Simulation summary

ordered Hf0.5Ti0.5O2 (1 0 0) (space group No. 119), 5.8 Å slab by rSCAN → IP 6.9 eV
frohbergite (iron ditelluride), (0 0 1) face, 3.8 Å slab by PBEsol → average DOS within approximately ±0.2 eV of the Fermi level 1.039 states/eV per atom, spin polarization around the Fermi energy -29.49 %, maximum spin magnetic moment on a single atom 1.453 μB